DFT results

Within ωB97X-D3(BJ), the gas-phase abstraction Rh(EtCp)(cod) + OH → Rh(cyclo[C(CHCH3)CHCHCHCH])(cod) + H2O (cod: 1,5-cyclooctadiene) is found to have an interatomic distance R(O-H) of the newly created bond in the second product of 0.96 Å, an O-H Mayer BO (bond formed, product 2) of 1.00 and a Hirshfeld (stockholder) charge on the second product's O atom of -0.33 e.

Within ωB97X-D3(BJ), the formation of CuH(CH3O)I from CuI and CH3OH by gas-phase oxidative addition (remark: a species has a lower, rearranged form; a species is a high-lying triplet, not what would really form) is found to have a r(O···H) in the product (cleaved bond) of 2.67 Å, a Mayer bond order (MBO) of the cleaved O–H bond in the product of 0.03, a r_Cu–O (new bond, product geometry) of 1.81 Å, a Mayer bond order of the new Cu-O bond in the product of 0.75, a r_Cu–H (new bond, product geometry) of 1.57 Å and a Mayer bond order of the new Cu-H bond in the product of 0.70.

Within ωB97X-D3(BJ), the gas-phase reaction of the precursor Ir(hfac)(CO)2 with the co-reactant CH3OH, giving IrH(CH3O)(hfac)(CO)2 by oxidative addition (hfac: hexafluoroacetylacetonate) is found to have a r(O···H) in the product (cleaved bond) of 2.59 Å, a Mayer bond order (MBO) of the cleaved O–H bond in the product of 0.00, a r_Ir–O (new bond, product geometry) of 1.98 Å, a Mayer bond order of the new Ir-O bond in the product of 0.70, a r_Ir–H (new bond, product geometry) of 1.56 Å and a Mayer bond order of the new Ir-H bond in the product of 0.89.

the reactant complex (RC) of the oxidative addition MoI4(g) + CH3OH(g) → MoH(CH3O)I4(g) (triplet) was studied in ωB97X-D3(BJ), where its r_O–H (bond cleaved in the reaction) equals 0.97 Å, its MBO of the O–H bond that breaks in the reaction equals 0.93, its d(Mo–O) for the bond formed by the reaction equals 2.28 Å, its MBO of the Mo–O bond that forms in the reaction equals 0.27, its d(Mo–H) for the bond formed by the reaction equals 2.77 Å and its MBO of the Mo–H bond that forms in the reaction equals 0.00.